DFT results

Task: estimate the r2SCAN+D3(BJ) result for H3Se2 (space group P1) (at 1 GPa).
Answer: volume per atom 15.5 A^3/atom

Task: estimate the SOGGA result for trigonal BiO6PtTl (space group No. 149) (biaxially strained by +0.8% in the (10-10) plane).
Answer: volume per atom 13.2 A^3/atom